First-principles data

Formula & Case & Theory & Remark & Stable charge state at the a-InGaZnO4 VBM [e] \\
\hline
O vacancy with added N near the amorphous Al2O3/amorphous InGaZnO4 interface & 5.1 Å from interface 2 on the amorphous Al2O3 side & r2SCAN & one site in one model; shallow levels aren't counted; the defect moves or rebonds away from this site; a nearby site is lower; a lower state of another sort isn't counted; includes a wider rearrangement of the stack; a more oxidized form may be more stable & 5 \\